DFT results

monoclinic hafnium(IV) oxide [P2_1/c], Sn_Hf-Zr_Hf associate, charge -1, spin 1/2, about C1 symmetry, nucleus: Hf with 7 O at 2.06 to 2.23 Å, 4.0 Å from the atom with the most spin by r2SCAN on HSE06 geometries (remark: this charge is never the stable one; the isotropic part lacks core polarization) -> isotropic component of the ¹⁷⁷Hf hyperfine tensor 6.53 MHz, axial part (A∥ − A_iso)/2 of the ¹⁷⁷Hf hyperfine tensor 0.75 MHz